Simulation summary

GGA-PBEsol run on tetragonal Ge1 Hf1 O8 Si1 Sn1 (I-4, tetragonal) finished: excess enthalpy over a mechanical mixture of I-4 HfSnGe2O8 and I-4 HfSnSi2O8 = 10.91 meV atom⁻¹